Calculated properties

Calculations on HfNbTiGeO8 (P222) with rev-vdW-DF2 (remark: doubtful: it includes the strain energy of another functional's geometry) yield a mixing energy relative to HfNbTi2O8 and HfNbGe2O8 in the P422 structure of -23.10 meV atom⁻¹.